Simulation summary

Compound; Theory; Relaxation energy of the first electron [eV]; Optical depth of the first electron [eV]; Binding energy [eV]
fourfold vacancy in HfO2 at Δμ(O) = −2 eV; VASP (HSE06 single points, Freysoldt); 1.39; 3.81; 0.000
ZrO₂ with an O vacancy on a threefold site next to Ga and La (Δμ(O) = −2 eV); our DFT code (r2SCAN, Freysoldt); 1.21; 1.72; 2.49